Computed values

Formula; Space group; Method; Result
Ca2NiAsN; P4/mmm; DFT-r2SCAN; "per-atom electron population of the occupied N(2p) states 4.5; centre of gravity of the occupied N 2p states with respect to the Fermi energy -4.11 eV"
Ca2IrPdN; P4/mmm; DFT-r2SCAN; "per-atom electron population of the occupied Ir(5d) states 7.7; centre of gravity of the occupied Ir 5d states with respect to the Fermi energy -2.97 eV; per-atom electron population of the occupied Pd(4d) states 9.7; centre of gravity of the occupied Pd 4d states with respect to the Fermi energy -2.13 eV; per-atom electron population of the occupied N(2p) states 4.3; centre of gravity of the occupied N 2p states with respect to the Fermi energy -5.34 eV"
CoHgTlCl5; C2/c, No. 15; r²SCAN+U+rVV10; "per-atom electron population of the occupied Tl(6s) states 2.0; occupied Tl 6s band center relative to the valence band maximum -2.80 eV; per-atom electron population of the occupied Tl(6p) states 0.7; per-atom electron population of the occupied Hg(5d) states 10; occupied Hg 5d band center relative to the valence band maximum -5.65 eV; per-atom electron population of the occupied Co(3d) states 7.2"
Ni4La11Si6; C2/m, No. 12; DFT-r2SCAN; "per-atom electron population of the occupied La(5d) states 2.2; centre of gravity of the occupied La 5d states with respect to the Fermi energy -1.80 eV; per-atom electron population of the occupied La(4f) states 0.2; centre of gravity of the occupied La 4f states with respect to the Fermi energy -1.33 eV; per-atom electron population of the occupied Ni(3d) states 8.8; centre of gravity of the occupied Ni 3d states with respect to the Fermi energy -1.87 eV"
Sn4Ti3Sc2; P2_1/c, No. 14; DFT-r2SCAN; "per-atom electron population of the occupied Sc(3d) states 1.9; centre of gravity of the occupied Sc 3d states with respect to the Fermi energy -1.66 eV; per-atom electron population of the occupied Ti(3d) states 2.9; centre of gravity of the occupied Ti 3d states with respect to the Fermi energy -1.42 eV; per-atom electron population of the occupied Sn(5s) states 1.4; centre of gravity of the occupied Sn 5s states with respect to the Fermi energy -7.86 eV"
Pd12La4As; Im-3m, No. 229; DFT-r2SCAN; "per-atom electron population of the occupied As(4s) states 1.5; centre of gravity of the occupied As 4s states with respect to the Fermi energy -12.40 eV; per-atom electron population of the occupied As(4p) states 3.6; centre of gravity of the occupied As 4p states with respect to the Fermi energy -4.44 eV"
Tl2PtI6O18; R-3, No. 148; DFT-r2SCAN; "per-atom electron population of the occupied Tl(6s) states 1.9; occupied Tl 6s band center relative to the valence band maximum -2.28 eV; per-atom electron population of the occupied Tl(6p) states 0.5; occupied Tl 6p band center relative to the valence band maximum -3.28 eV; per-atom electron population of the occupied Pt(5d) states 7.6; occupied Pt 5d band center relative to the valence band maximum -3.66 eV"
MgGa8Al2; P-1; DFT-r2SCAN; "per-atom electron population of the occupied Ga(4s) states 1.2; centre of gravity of the occupied Ga 4s states with respect to the Fermi energy -5.44 eV; per-atom electron population of the occupied Ga(4p) states 2.0; centre of gravity of the occupied Ga 4p states with respect to the Fermi energy -4.18 eV; per-atom electron population of the occupied Al(3p) states 1.9; centre of gravity of the occupied Al 3p states with respect to the Fermi energy -4.90 eV"
Pd3La2Ge5; Ibam, No. 72; DFT-r2SCAN; "per-atom electron population of the occupied La(5d) states 2.2; centre of gravity of the occupied La 5d states with respect to the Fermi energy -2.80 eV; per-atom electron population of the occupied La(4f) states 0.2; centre of gravity of the occupied La 4f states with respect to the Fermi energy -1.91 eV; per-atom electron population of the occupied Pd(4d) states 9.2; centre of gravity of the occupied Pd 4d states with respect to the Fermi energy -3.84 eV"
Ba8As4Br3Cl; R-3m; r²SCAN+rVV10; "per-atom electron population of the occupied Br(4p) states 5.8; occupied Br 4p band center relative to the valence band maximum -4.25 eV; per-atom electron population of the occupied Cl(3p) states 5.8; occupied Cl 3p band center relative to the valence band maximum -4.48 eV"
Na2MoO6Se; P2_13, No. 198; DFT-r2SCAN; "per-atom electron population of the occupied Mo(4d) states 3.4; occupied Mo 4d band center relative to the valence band maximum -3.47 eV; per-atom electron population of the occupied Se(4p) states 2.1; occupied Se 4p band center relative to the valence band maximum -4.34 eV; per-atom electron population of the occupied O(2p) states 4.8; occupied O 2p band center relative to the valence band maximum -1.93 eV"
PN2H; P212121; DFT-r2SCAN; "per-atom electron population of the occupied P(3p) states 1.5; occupied P 3p band center relative to the valence band maximum -6.84 eV; per-atom electron population of the occupied N(2p) states 4.4; occupied N 2p band center relative to the valence band maximum -3.91 eV; per-atom electron population of the occupied H(1s) states 0.4; occupied H 1s band center relative to the valence band maximum -7.29 eV"
PdAg2O2; Immm, No. 71; DFT-r2SCAN; "per-atom electron population of the occupied Ag(4d) states 9.8; occupied Ag 4d band center relative to the valence band maximum -3.38 eV; per-atom electron population of the occupied Pd(4d) states 8.5; occupied Pd 4d band center relative to the valence band maximum -3.00 eV; per-atom electron population of the occupied O(2p) states 5.0; occupied O 2p band center relative to the valence band maximum -4.31 eV"
BiPd9Cr2; P4/mmm, No. 123; DFT-r2SCAN; "per-atom electron population of the occupied Bi(6p) states 2.9; centre of gravity of the occupied Bi 6p states with respect to the Fermi energy -4.67 eV"
GaAg2BaF8; P-1, No. 2; DFT-r2SCAN; "per-atom electron population of the occupied Ga(4p) states 0.5; occupied Ga 4p band center relative to the valence band maximum -4.88 eV; per-atom electron population of the occupied F(2p) states 5.7; occupied F 2p band center relative to the valence band maximum -3.50 eV"
YCu9Ga2; I41/amd; DFT-r2SCAN; "per-atom electron population of the occupied Ga(4p) states 2.9; centre of gravity of the occupied Ga 4p states with respect to the Fermi energy -3.75 eV"